* MgZn₃SSe₃ (space group Cm), (010) facet, slab thickness = 4.0 Å: r2SCAN EA 2.99 eV
* Ag₂MnCr₂S₆ (space group C2/m), (110) facet, slab thickness = 10.1 Å: PBEsol surface energy per unit area 0.71 J/m^2
* Ba2SrSeO6 (space group Fm-3m), (110) surface, 11.8 Å film: HSE06 surface energy per unit area 1.10 J/m^2
* In5Ga2As3Sb4 (space group Cm), Ge substituting for Ga (next to 1 As and 3 Sb), 1 in 6: r2SCAN cell length a 7.683 angstrom, b 4.438 angstrom, lattice parameter c 25.39 angstrom, ⟨d_NN⟩ (dopant site, 4-fold coordination) 2.670 angstrom, ΔV_atom/V_atom 0.609 %
* Li₂PdBr₆ (space group P3̄1m): r2SCAN+D3(BJ) hole effective mass m_h* harmonically averaged over directions 2.087 m_e
* Ga₄P₂AsSb (space group P222₁), Si substitutional on As, substitution level 1/4: PBEsol energy of substitution 1.22 eV
* Mg₂IrAl₃ (space group P6₃/mmc), (101̄0) facet, slab thickness = 9.1 Å: r2SCAN avg. NN distance r_NN 2.706 angstrom, slab thickness d between the centres of the outermost atoms 7.691 angstrom, minimum nearest-neighbour distance 2.563 angstrom
* Sr₂MgCu₃As₄ (space group P4̄m2), neutral Mg monovacancy, vs. pure elements, 40 atoms/cell: HSE06 (remark: doubtful: it includes the strain energy of another functional's geometry) ΔE_f 2.26 eV
* W3Mo3Cr2N8 (space group P3m1), Sb substituting for Mo (site 3 of 3), 16.7% Sb: HSE06 DOS near E_F (about ±0.4 eV) 0.312 states/eV per atom
* Cu7Zn2 (space group P-62m): HSE06 DOS near E_F (about ±0.2 eV) 0.190 states/eV per atom
* Ba3V2O8 (space group R-3m), Ti substituting for V, 1 in 4: HSE06 total spin magnetic moment of the cell 1 Bohr magnetons, maximum local spin moment 0.302 Bohr magnetons
* RuAg₆IrPd (space group Imm2): optB88-vdW (remark: doubtful: it includes the strain energy of another functional's geometry) E_mix (ref. RuAg₆Pd₂ and RuAg₆Ir₂, both Immm) -5.758 meV per atom
* Sr₂LaCoMnO₇ (space group I4mm): r2SCAN DOS near E_F (about ±0.4 eV) 0.166 states/eV per atom, DOS spin polarization near E_F 8.61 %, maximum local spin moment 2.810 Bohr magnetons
* Zr₃IrNi₂Zn₃ (space group P6̄2m), (101̄0) facet, slab thickness = 6.1 Å: vdW-DF2 DOS near E_F (about ±0.2 eV) 1.101 states/eV per atom
* CuGa3AsPTe2 (space group I212121): r2SCAN (remark: doubtful) CBM effective mass 0.17 m_e
* Ba₂N₂Cl (space group C2/c): PBEsol V/N 22.9 Å^3/atom
* InGa₃Al₄As₈ (space group C2): B1WC calculated energy gap 1.63 eV
* MgRh₄In₃ (space group I4/mmm): vdW-DF-cx DOS near E_F (about ±0.4 eV) 0.271 states/eV per atom
* LaY₅As₆ (space group C2/m), neutral La antisite on the Y site (site 3 of 3), 36-atom simulation cell: PBEsol DOS near E_F (about ±0.4 eV) 0.130 states/eV per atom
* Ta₃B₂ (space group P4/mbm): r2SCAN DOS near E_F (about ±0.4 eV) 0.268 states/eV per atom
* Na₂SnBr₄ (space group Cmmm), neutral Br monovacancy (5-fold site), vs. pure elements, 28 atoms/cell: SevenNet-l3i5 (machine-learned potential) ΔE_f 2.08 eV
* Y₃NiZn₂Al₃ (space group P6̄2m), (101̄0) facet, slab thickness = 18.0 Å: PBEsol DOS near E_F (about ±0.2 eV) 0.767 states/eV per atom
* TaNbCo2Cu2 (space group Cm), neutral Cu vacancy (next to 1 Co and 5 Cu), 36-atom cell: PBEsol DOS near E_F (about ±0.4 eV) 1.194 states/eV per atom
* MgLa₂Zn₄Si₃ (space group C222), Li substitutional on Zn (site 1 of 3), substitution level 1/12: r2SCAN energy of substitution -0.64 eV
* Pt₄Sn (space group I4/m), (101) facet, slab thickness = 10.2 Å: MS0 DOS near E_F (about ±0.2 eV) 0.872 states/eV per atom
* Gd₃YO₆ (space group R3̄), Lu substitutional on Y (site 2 of 2), substitution level 1/4: HSE06 calculated largest eigenvalue gap in the neighborhood of the Fermi level 5.466 eV, calculated energy gap between occupied and unoccupied states 5.466 eV, total spin magnetic moment of the cell 84 Bohr magnetons, maximum local spin moment 6.922 Bohr magnetons
* Lu₂TiSiO₇ (space group Cm), N substitutional on O (site 3 of 5), substitution level 1/21: HSE06 (remark: doubtful: it includes the strain energy of another functional's geometry) energy of substitution 5.29 eV
* Ca₆GeO₈ (space group Fm3̄m), neutral interstitial Li atom, vs. pure elements, 30 atoms/cell: LDA (remark: doubtful: it includes the strain energy of another functional's geometry) ΔE_f -0.41 eV
* CuSbF₆ (space group Fm3̄m), neutral Cu self-interstitial, vs. pure elements, 32 atoms/cell: r2SCAN-L (remark: doubtful: it includes the strain energy of another functional's geometry) ΔE_f 1.80 eV
* rocksalt ThC (space group Fm3̄m), B substitutional on C, substitution level 1/16: r2SCAN cell length a 5.372 angstrom, ⟨d_NN⟩ (dopant site, 6-fold coordination) 2.729 angstrom, ΔV_atom/V_atom 0.537 %
* TiSn₄S₂Se₈ (space group P3m1), Cl substitutional on S (site 2 of 2), substitution level 1/6: r2SCAN calculated energy gap between occupied and unoccupied states 0.000 eV
* BaSr₃In₂Ga₂O₁₀ (space group P1): B3LYP calculated energy gap 3.42 eV